DFT (PBEsol) gives anatase-type TiO2 with Hf occupying 1 of the Ti sites in 8 formula units (unstressed P-42m structure, a ≤ b in the ideal anatase setting) (remark: the same calculation in r2SCAN+rVV10 missed its lab check) a wavenumber of the soft transverse optical phonon polarised along a of 87 cm⁻¹, a polar soft-mode frequency ω_SM along b of 87 cm⁻¹, a soft-mode frequency (E ∥ c) of 295 cm⁻¹, a soft-mode fraction of the ionic dielectric tensor component ε_ion,aa of 0.36, a soft-mode dielectric strength normalised to the sum over all polar phonons (E ∥ b) of 0.36 and a soft-mode fraction of the ionic dielectric constant along c of 0.42.
DFT (LDA) gives Sr-site-substituted SrHfO3 in the perovskite structure (6 Ba per 8 f.u.) (one quasi-random cell, stress-free, space group Pmma, pseudocubic axes a ≤ b ≤ c) (remark: the same calculation in r2SCAN+rVV10 missed its lab check; its symmetry isn't settled) a wavenumber of the soft transverse optical phonon polarised along a of 80 cm⁻¹, a polar soft-mode frequency ω_SM along b of 71 cm⁻¹, a soft-mode frequency (E ∥ c) of 127 cm⁻¹, a soft-mode fraction of the ionic dielectric tensor component ε_ion,aa of 0.20, a soft-mode dielectric strength normalised to the sum over all polar phonons (E ∥ b) of 0.22 and a soft-mode fraction of the ionic dielectric constant along c of 0.20.
DFT (PBEsol) gives rutile TiO2–SiO2 with (101) superlattice ordering (2/2 cation-layer period, stress-free, P21/c symmetry, axes of the parent rutile cell) (remark: the same calculation in r2SCAN+rVV10 missed its lab check; undoped rutile TiO2 comes out much too soft) a wavenumber of the soft transverse optical phonon polarised along a of 152 cm⁻¹, a polar soft-mode frequency ω_SM along b of 175 cm⁻¹, a soft-mode frequency (E ∥ c) of 281 cm⁻¹, a soft-mode fraction of the ionic dielectric tensor component ε_ion,aa of 0.14, a soft-mode dielectric strength normalised to the sum over all polar phonons (E ∥ b) of 0.14 and a soft-mode fraction of the ionic dielectric constant along c of 0.15.
DFT (PBEsol) predicts that Sr-site-substituted SrTiO3 in the perovskite structure (4 Ba per 8 f.u.) (one quasi-random cell, (001) film at -1% biaxial strain, space group P42mc, pseudocubic axes a ≤ b) (remark: the same calculation in r2SCAN+rVV10 missed its lab check; for one orientation of the dopants; the cell is polar, so this may be a frozen ferroelectric's response; r2SCAN+rVV10 missed a lab check of how strain shifts anatase's soft mode; omits the quantum motion that keeps real SrTiO3 non-polar) has a wavenumber of the soft transverse optical phonon polarised along a of 70 cm⁻¹, a polar soft-mode frequency ω_SM along b of 70 cm⁻¹, a soft-mode frequency (E ∥ c) of 154 cm⁻¹, a soft-mode fraction of the ionic dielectric tensor component ε_ion,aa of 0.95, a soft-mode dielectric strength normalised to the sum over all polar phonons (E ∥ b) of 0.95 and a soft-mode fraction of the ionic dielectric constant along c of 0.31.
DFT (PBEsol) predicts that a rocksalt-structured MgO/BeO superlattice with (111) interfaces (4 and 2 cation planes in turn, stress-free, space group Cm, pseudocubic axes a ≤ b ≤ c) (remark: the same calculation in r2SCAN+rVV10 missed its lab check; the rock-salt cell is partly reconstructed; functionals give different space groups) has a wavenumber of the soft transverse optical phonon polarised along a of 59 cm⁻¹, a polar soft-mode frequency ω_SM along b of 59 cm⁻¹, a soft-mode frequency (E ∥ c) of 198 cm⁻¹, a soft-mode fraction of the ionic dielectric tensor component ε_ion,aa of 0.12, a soft-mode dielectric strength normalised to the sum over all polar phonons (E ∥ b) of 0.13 and a soft-mode fraction of the ionic dielectric constant along c of 0.20.
DFT (LDA) gives NaCl-type MgO with 1 Ba substituted for Mg per 16 formula units (stress-free, space group Im-3m, pseudocubic axes a ≤ b ≤ c) (remark: the same calculation in r2SCAN+rVV10 missed its lab check) a wavenumber of the soft transverse optical phonon polarised along a of 99 cm⁻¹, a polar soft-mode frequency ω_SM along b of 99 cm⁻¹, a soft-mode frequency (E ∥ c) of 99 cm⁻¹, a soft-mode fraction of the ionic dielectric tensor component ε_ion,aa of 0.41, a soft-mode dielectric strength normalised to the sum over all polar phonons (E ∥ b) of 0.41 and a soft-mode fraction of the ionic dielectric constant along c of 0.41.
DFT (LDA) gives perovskite SrHfO3 with 6 Ca for Sr in 8 formula units (one quasi-random cell, stress-free, space group P21/m, pseudocubic axes a ≤ b ≤ c) (remark: the same calculation in r2SCAN+rVV10 missed its lab check) a wavenumber of the soft transverse optical phonon polarised along a of 90 cm⁻¹, a polar soft-mode frequency ω_SM along b of 104 cm⁻¹, a soft-mode frequency (E ∥ c) of 190 cm⁻¹, a soft-mode fraction of the ionic dielectric tensor component ε_ion,aa of 0.19, a soft-mode dielectric strength normalised to the sum over all polar phonons (E ∥ b) of 0.14 and a soft-mode fraction of the ionic dielectric constant along c of 0.14.
DFT (LDA) gives TiO2:Si (rutile, 2 Si_Ti in 8 f.u.) (single quasirandom supercell with Cm symmetry at zero stress, a ≤ b along the ideal rutile axes) (remark: the same calculation in r2SCAN+rVV10 missed its lab check; the cell is polar, so this may be a frozen ferroelectric's response; its symmetry isn't settled; undoped rutile TiO2 comes out much too soft) a wavenumber of the soft transverse optical phonon polarised along a of 16 cm⁻¹, a polar soft-mode frequency ω_SM along b of 16 cm⁻¹, a soft-mode frequency (E ∥ c) of 181 cm⁻¹, a soft-mode fraction of the ionic dielectric tensor component ε_ion,aa of 0.82, a soft-mode dielectric strength normalised to the sum over all polar phonons (E ∥ b) of 0.82 and a soft-mode fraction of the ionic dielectric constant along c of 0.11.
DFT (LDA) predicts that RP-structured Ca2ZrO4 (Pbca film, -2% equibiaxial strain in the (001) film plane, a ≤ b in the ideal Ruddlesden-Popper cell setting) (remark: the same calculation in r2SCAN+rVV10 missed its lab check; r2SCAN+rVV10 missed a lab check of how strain shifts anatase's soft mode) has a wavenumber of the soft transverse optical phonon polarised along a of 83 cm⁻¹, a polar soft-mode frequency ω_SM along b of 83 cm⁻¹, a soft-mode frequency (E ∥ c) of 83 cm⁻¹, a soft-mode fraction of the ionic dielectric tensor component ε_ion,aa of 0.23, a soft-mode dielectric strength normalised to the sum over all polar phonons (E ∥ b) of 0.23 and a soft-mode fraction of the ionic dielectric constant along c of 0.11.
r2SCAN+rVV10 gives anatase TiO2 with 1 Zn for Ti and 1 W for Ti in 8 formula units (lowest arrangement found, stress-free, space group P-42m, the ideal anatase cell's axes a ≤ b) (remark: this method missed its lab check) a wavenumber of the soft transverse optical phonon polarised along a of 116 cm⁻¹, a polar soft-mode frequency ω_SM along b of 116 cm⁻¹, a soft-mode frequency (E ∥ c) of 328 cm⁻¹, a soft-mode fraction of the ionic dielectric tensor component ε_ion,aa of 0.11, a soft-mode dielectric strength normalised to the sum over all polar phonons (E ∥ b) of 0.11 and a soft-mode fraction of the ionic dielectric constant along c of 0.58.
DFT (PBEsol) gives TiO2:Mg (rutile, 1 Mg_Ti + 1 V_O in 8 f.u.) ((110) layer lattice-matched by strain to MoO2, lowest in energy of the arrangements tried, space group P1, parent rutile cell axes with a ≤ b) (remark: the same calculation in r2SCAN+rVV10 missed its lab check; for one orientation of the dopants; the cell is polar, so this may be a frozen ferroelectric's response; r2SCAN+rVV10 missed a lab check of how strain shifts anatase's soft mode; undoped rutile TiO2 comes out much too soft) a wavenumber of the soft transverse optical phonon polarised along a of 113 cm⁻¹, a polar soft-mode frequency ω_SM along b of 109 cm⁻¹, a soft-mode frequency (E ∥ c) of 130 cm⁻¹, a soft-mode fraction of the ionic dielectric tensor component ε_ion,aa of 0.16, a soft-mode dielectric strength normalised to the sum over all polar phonons (E ∥ b) of 0.14 and a soft-mode fraction of the ionic dielectric constant along c of 0.12.
DFT (PBEsol) gives perovskite BaTiO3 with 2 Ta for Ti and 1 Ba vacancy in 8 formula units (lowest arrangement found, stress-free, space group Cm, pseudocubic axes a ≤ b ≤ c) (remark: the same calculation in r2SCAN+rVV10 missed its lab check; the cell is polar, so this may be a frozen ferroelectric's response) a wavenumber of the soft transverse optical phonon polarised along a of 88 cm⁻¹, a polar soft-mode frequency ω_SM along b of 88 cm⁻¹, a soft-mode frequency (E ∥ c) of 119 cm⁻¹, a soft-mode fraction of the ionic dielectric tensor component ε_ion,aa of 0.12, a soft-mode dielectric strength normalised to the sum over all polar phonons (E ∥ b) of 0.12 and a soft-mode fraction of the ionic dielectric constant along c of 0.21.
r2SCAN+rVV10 predicts that TiO2 in its rutile form ((100) film clamped to the lattice of SnO2, space group Pnn2, the ideal rutile cell's axes) (remark: this method missed its lab check; the cell is polar, so this may be a frozen ferroelectric's response; r2SCAN+rVV10 missed a lab check of how strain shifts anatase's soft mode; undoped rutile TiO2 comes out much too soft) has a wavenumber of the soft transverse optical phonon polarised along a of 176 cm⁻¹, a polar soft-mode frequency ω_SM along b of 179 cm⁻¹, a soft-mode frequency (E ∥ c) of 281 cm⁻¹, a soft-mode fraction of the ionic dielectric tensor component ε_ion,aa of 0.56, a soft-mode dielectric strength normalised to the sum over all polar phonons (E ∥ b) of 0.76 and a soft-mode fraction of the ionic dielectric constant along c of 0.84.
DFT (LDA) gives rutile TiO2–GeO2 with (100) superlattice ordering (2 and 1 cation planes in turn, stress-free, space group Pnnm, the ideal rutile cell's axes) (remark: the same calculation in r2SCAN+rVV10 missed its lab check; undoped rutile TiO2 comes out much too soft) a wavenumber of the soft transverse optical phonon polarised along a of 247 cm⁻¹, a polar soft-mode frequency ω_SM along b of 253 cm⁻¹, a soft-mode frequency (E ∥ c) of 126 cm⁻¹, a soft-mode fraction of the ionic dielectric tensor component ε_ion,aa of 0.74, a soft-mode dielectric strength normalised to the sum over all polar phonons (E ∥ b) of 0.73 and a soft-mode fraction of the ionic dielectric constant along c of 0.66.
DFT (LDA) gives perovskite-phase CaHfO3 (coherently strained (111) film, biaxial ε_∥ = -2%, P21/c symmetry, referred to pseudocubic axes with c ≥ b ≥ a) (remark: the same calculation in r2SCAN+rVV10 missed its lab check; r2SCAN+rVV10 missed a lab check of how strain shifts anatase's soft mode) a wavenumber of the soft transverse optical phonon polarised along a of 89 cm⁻¹, a polar soft-mode frequency ω_SM along b of 197 cm⁻¹, a soft-mode frequency (E ∥ c) of 197 cm⁻¹, a soft-mode fraction of the ionic dielectric tensor component ε_ion,aa of 0.23, a soft-mode dielectric strength normalised to the sum over all polar phonons (E ∥ b) of 0.14 and a soft-mode fraction of the ionic dielectric constant along c of 0.14.
r2SCAN+rVV10 gives rutile TiO2 with 2 Al for Ti and 2 Sb for Ti in 8 formula units (lowest arrangement found, stress-free, space group Cmmm, the ideal rutile cell's axes a ≤ b) (remark: this method missed its lab check; undoped rutile TiO2 comes out much too soft) a wavenumber of the soft transverse optical phonon polarised along a of 208 cm⁻¹, a polar soft-mode frequency ω_SM along b of 208 cm⁻¹, a soft-mode frequency (E ∥ c) of 137 cm⁻¹, a soft-mode fraction of the ionic dielectric tensor component ε_ion,aa of 0.15, a soft-mode dielectric strength normalised to the sum over all polar phonons (E ∥ b) of 0.15 and a soft-mode fraction of the ionic dielectric constant along c of 0.70.
r2SCAN+rVV10 gives perovskite CdHfO3 (stress-free, space group R3c, pseudocubic axes a ≤ b ≤ c) (remark: this method missed its lab check) a wavenumber of the soft transverse optical phonon polarised along a of 99 cm⁻¹, a polar soft-mode frequency ω_SM along b of 99 cm⁻¹, a soft-mode frequency (E ∥ c) of 99 cm⁻¹, a soft-mode fraction of the ionic dielectric tensor component ε_ion,aa of 0.13, a soft-mode dielectric strength normalised to the sum over all polar phonons (E ∥ b) of 0.13 and a soft-mode fraction of the ionic dielectric constant along c of 0.13.
DFT (LDA) predicts that perovskite SrZrO3 ((111) film at +2% biaxial strain, space group P21/c, pseudocubic axes a ≤ b ≤ c) (remark: the same calculation in r2SCAN+rVV10 missed its lab check; r2SCAN+rVV10 missed a lab check of how strain shifts anatase's soft mode) has a wavenumber of the soft transverse optical phonon polarised along a of 143 cm⁻¹, a polar soft-mode frequency ω_SM along b of 143 cm⁻¹, a soft-mode frequency (E ∥ c) of 112 cm⁻¹, a soft-mode fraction of the ionic dielectric tensor component ε_ion,aa of 0.12, a soft-mode dielectric strength normalised to the sum over all polar phonons (E ∥ b) of 0.12 and a soft-mode fraction of the ionic dielectric constant along c of 0.32.
r2SCAN+rVV10 predicts that perovskite SrTiO3 with 1 Ga_Ti and 1 Ta_Ti substitutions in 4 formula units (minimum-energy configuration among those sampled, fully optimized, P4 symmetry, a ≤ b ≤ c in pseudocubic notation) (remark: this method missed its lab check; functionals disagree on whether it's polar; the cell is polar, so this may be a frozen ferroelectric's response; omits the quantum motion that keeps real SrTiO3 non-polar) has a wavenumber of the soft transverse optical phonon polarised along a of 101 cm⁻¹, a polar soft-mode frequency ω_SM along b of 101 cm⁻¹, a soft-mode frequency (E ∥ c) of 106 cm⁻¹, a soft-mode fraction of the ionic dielectric tensor component ε_ion,aa of 0.11, a soft-mode dielectric strength normalised to the sum over all polar phonons (E ∥ b) of 0.11 and a soft-mode fraction of the ionic dielectric constant along c of 0.76.
r2SCAN+rVV10 predicts that TiO2 in the anatase structure ((112) film, +1% epitaxial strain, C2/c phase, ideal anatase axes, a ≤ b) (remark: this method missed its lab check; r2SCAN+rVV10 missed a lab check of how strain shifts anatase's soft mode) has a wavenumber of the soft transverse optical phonon polarised along a of 233 cm⁻¹, a polar soft-mode frequency ω_SM along b of 233 cm⁻¹, a soft-mode frequency (E ∥ c) of 334 cm⁻¹, a soft-mode fraction of the ionic dielectric tensor component ε_ion,aa of 0.44, a soft-mode dielectric strength normalised to the sum over all polar phonons (E ∥ b) of 0.44 and a soft-mode fraction of the ionic dielectric constant along c of 0.99.
r2SCAN+rVV10 gives TiO2:Hf (rutile, 1 Hf_Ti in 8 f.u.) ((101)-oriented film fully strained on IrO2, P-1 symmetry, axes of the ideal rutile cell) (remark: this method missed its lab check; for one orientation of the dopants; r2SCAN+rVV10 missed a lab check of how strain shifts anatase's soft mode; undoped rutile TiO2 comes out much too soft) a wavenumber of the soft transverse optical phonon polarised along a of 46 cm⁻¹, a polar soft-mode frequency ω_SM along b of 46 cm⁻¹, a soft-mode frequency (E ∥ c) of 46 cm⁻¹, a soft-mode fraction of the ionic dielectric tensor component ε_ion,aa of 0.52, a soft-mode dielectric strength normalised to the sum over all polar phonons (E ∥ b) of 0.40 and a soft-mode fraction of the ionic dielectric constant along c of 0.19.
r2SCAN+rVV10 gives Ruddlesden-Popper Sr2TiO4 with 2 Al for Ti and 1 O vacancy in 4 formula units (lowest arrangement found, stress-free, space group Cmmm, the ideal Ruddlesden-Popper cell's axes a ≤ b) (remark: this method missed its lab check) a wavenumber of the soft transverse optical phonon polarised along a of 153 cm⁻¹, a polar soft-mode frequency ω_SM along b of 151 cm⁻¹, a soft-mode frequency (E ∥ c) of 242 cm⁻¹, a soft-mode fraction of the ionic dielectric tensor component ε_ion,aa of 0.57, a soft-mode dielectric strength normalised to the sum over all polar phonons (E ∥ b) of 0.61 and a soft-mode fraction of the ionic dielectric constant along c of 0.49.
DFT (PBEsol) gives TiO2:Al (rutile, 2 Al_Ti + 1 V_O in 16 f.u.) (epitaxial (101) film at a biaxial strain of -1%, most stable of the arrangements tested, P1 structure, in the ideal rutile frame) (remark: the same calculation in r2SCAN+rVV10 missed its lab check; the rutile cell can't hold a distortion that may lower it; for one orientation of the dopants; the cell is polar, so this may be a frozen ferroelectric's response; r2SCAN+rVV10 missed a lab check of how strain shifts anatase's soft mode; undoped rutile TiO2 comes out much too soft) a wavenumber of the soft transverse optical phonon polarised along a of 19 cm⁻¹, a polar soft-mode frequency ω_SM along b of 19 cm⁻¹, a soft-mode frequency (E ∥ c) of 19 cm⁻¹, a soft-mode fraction of the ionic dielectric tensor component ε_ion,aa of 0.42, a soft-mode dielectric strength normalised to the sum over all polar phonons (E ∥ b) of 0.27 and a soft-mode fraction of the ionic dielectric constant along c of 0.98.
DFT (LDA) predicts that rock-salt MgO with 4 Be for Mg in 16 formula units (one quasi-random cell, (001) film clamped to the lattice of VN, space group P1, pseudocubic axes a ≤ b) (remark: the same calculation in r2SCAN+rVV10 missed its lab check; r2SCAN+rVV10 missed a lab check of how strain shifts anatase's soft mode) has a wavenumber of the soft transverse optical phonon polarised along a of 529 cm⁻¹, a polar soft-mode frequency ω_SM along b of 170 cm⁻¹, a soft-mode frequency (E ∥ c) of 263 cm⁻¹, a soft-mode fraction of the ionic dielectric tensor component ε_ion,aa of 0.12, a soft-mode dielectric strength normalised to the sum over all polar phonons (E ∥ b) of 0.10 and a soft-mode fraction of the ionic dielectric constant along c of 0.08.
r2SCAN+rVV10 gives rutile TiO2 with 2 In for Ti and 1 W for Ti in 8 formula units (lowest arrangement found, stress-free, space group Imm2, the ideal rutile cell's axes a ≤ b) (remark: this method missed its lab check; the cell is polar, so this may be a frozen ferroelectric's response; undoped rutile TiO2 comes out much too soft) a wavenumber of the soft transverse optical phonon polarised along a of 66 cm⁻¹, a polar soft-mode frequency ω_SM along b of 66 cm⁻¹, a soft-mode frequency (E ∥ c) of 74 cm⁻¹, a soft-mode fraction of the ionic dielectric tensor component ε_ion,aa of 0.64, a soft-mode dielectric strength normalised to the sum over all polar phonons (E ∥ b) of 0.64 and a soft-mode fraction of the ionic dielectric constant along c of 0.27.
DFT (PBEsol) gives rutile-type TiO2 with 1 substitutional Sc on the Ti sublattice and 1 interstitial H per 16-formula-unit cell (lowest-energy configuration found, relaxed to zero stress, space group P1, parent rutile axes with a ≤ b) (remark: the same calculation in r2SCAN+rVV10 missed its lab check; the rutile cell can't hold a distortion that may lower it; functionals disagree on how polar it is; the cell is polar, so this may be a frozen ferroelectric's response; undoped rutile TiO2 comes out much too soft) a wavenumber of the soft transverse optical phonon polarised along a of 62 cm⁻¹, a polar soft-mode frequency ω_SM along b of 75 cm⁻¹, a soft-mode frequency (E ∥ c) of 72 cm⁻¹, a soft-mode fraction of the ionic dielectric tensor component ε_ion,aa of 0.11, a soft-mode dielectric strength normalised to the sum over all polar phonons (E ∥ b) of 0.14 and a soft-mode fraction of the ionic dielectric constant along c of 0.20.
DFT (PBEsol) predicts that rutile TiO2 with 1 Al for Ti and 1 interstitial H in 8 formula units (lowest arrangement found, (001) film at 0% biaxial strain, space group P1, the ideal rutile cell's axes a ≤ b) (remark: the same calculation in r2SCAN+rVV10 missed its lab check; r2SCAN+rVV10 missed a lab check of how strain shifts anatase's soft mode; undoped rutile TiO2 comes out much too soft) has a wavenumber of the soft transverse optical phonon polarised along a of 74 cm⁻¹, a polar soft-mode frequency ω_SM along b of 98 cm⁻¹, a soft-mode frequency (E ∥ c) of 94 cm⁻¹, a soft-mode fraction of the ionic dielectric tensor component ε_ion,aa of 0.11, a soft-mode dielectric strength normalised to the sum over all polar phonons (E ∥ b) of 0.32 and a soft-mode fraction of the ionic dielectric constant along c of 0.64.
DFT (PBEsol) predicts that an anatase cell of 12 TiO2 units in which scandium replaces 2 of the titanium atoms and 1 oxygen atom is missing (stress-free P1 structure, lowest-energy arrangement identified, parent anatase axes, a ≤ b) (remark: the same calculation in r2SCAN+rVV10 missed its lab check; the cell is polar, so this may be a frozen ferroelectric's response) has a wavenumber of the soft transverse optical phonon polarised along a of 153 cm⁻¹, a polar soft-mode frequency ω_SM along b of 81 cm⁻¹, a soft-mode frequency (E ∥ c) of 339 cm⁻¹, a soft-mode fraction of the ionic dielectric tensor component ε_ion,aa of 0.12, a soft-mode dielectric strength normalised to the sum over all polar phonons (E ∥ b) of 0.12 and a soft-mode fraction of the ionic dielectric constant along c of 0.15.
r2SCAN+rVV10 predicts that La/Al co-doped SrTiO3 perovskite (1 La replacing Sr and 1 Al replacing Ti per 4 f.u.) (most stable configuration found, (001)-oriented film, +3% epitaxial strain, P1 symmetry, pseudocubic a ≤ b) (remark: this method missed its lab check; for one orientation of the dopants; the cell is polar, so this may be a frozen ferroelectric's response; r2SCAN+rVV10 missed a lab check of how strain shifts anatase's soft mode; omits the quantum motion that keeps real SrTiO3 non-polar) has a wavenumber of the soft transverse optical phonon polarised along a of 121 cm⁻¹, a polar soft-mode frequency ω_SM along b of 47 cm⁻¹, a soft-mode frequency (E ∥ c) of 138 cm⁻¹, a soft-mode fraction of the ionic dielectric tensor component ε_ion,aa of 0.11, a soft-mode dielectric strength normalised to the sum over all polar phonons (E ∥ b) of 0.32 and a soft-mode fraction of the ionic dielectric constant along c of 0.16.
r2SCAN+rVV10 gives TiO2:Mg (rutile, 1 Mg_Ti + 1 V_O in 8 f.u.) (most stable configuration considered, (110) epilayer with +2% biaxial strain, P1 symmetry, undistorted rutile axes ordered so that a ≤ b) (remark: this method missed its lab check; for one orientation of the dopants; the cell is polar, so this may be a frozen ferroelectric's response; r2SCAN+rVV10 missed a lab check of how strain shifts anatase's soft mode; undoped rutile TiO2 comes out much too soft) a wavenumber of the soft transverse optical phonon polarised along a of 114 cm⁻¹, a polar soft-mode frequency ω_SM along b of 107 cm⁻¹, a soft-mode frequency (E ∥ c) of 61 cm⁻¹, a soft-mode fraction of the ionic dielectric tensor component ε_ion,aa of 0.17, a soft-mode dielectric strength normalised to the sum over all polar phonons (E ∥ b) of 0.10 and a soft-mode fraction of the ionic dielectric constant along c of 0.82.
DFT (PBEsol) predicts that perovskite-phase CaTiO3 ((111) film at 0% biaxial strain, space group Pmn21, pseudocubic axes a ≤ b ≤ c) (remark: the same calculation in r2SCAN+rVV10 missed its lab check; functionals disagree on whether it's polar; the cell is polar, so this may be a frozen ferroelectric's response; r2SCAN+rVV10 missed a lab check of how strain shifts anatase's soft mode) has a wavenumber of the soft transverse optical phonon polarised along a of 85 cm⁻¹, a polar soft-mode frequency ω_SM along b of 83 cm⁻¹, a soft-mode frequency (E ∥ c) of 83 cm⁻¹, a soft-mode fraction of the ionic dielectric tensor component ε_ion,aa of 0.57, a soft-mode dielectric strength normalised to the sum over all polar phonons (E ∥ b) of 0.47 and a soft-mode fraction of the ionic dielectric constant along c of 0.47.
DFT (LDA) gives anatase TiO2 with 2 Lu for Ti and 1 O vacancy in 8 formula units (lowest arrangement found, stress-free, space group P1, the ideal anatase cell's axes a ≤ b) (remark: the same calculation in r2SCAN+rVV10 missed its lab check; the anatase cell is probably only metastable; the anatase cell is partly reconstructed) a wavenumber of the soft transverse optical phonon polarised along a of 532 cm⁻¹, a polar soft-mode frequency ω_SM along b of 125 cm⁻¹, a soft-mode frequency (E ∥ c) of 275 cm⁻¹, a soft-mode fraction of the ionic dielectric tensor component ε_ion,aa of 0.15, a soft-mode dielectric strength normalised to the sum over all polar phonons (E ∥ b) of 0.15 and a soft-mode fraction of the ionic dielectric constant along c of 0.07.